c-BP, potassium interstitial (K_i) by DD-RSH-CAM (remark: this charge state isn't settled) -> d_min(K–B), q = +1 2.32 Å, d_min(K–P), q = -1 2.45 Å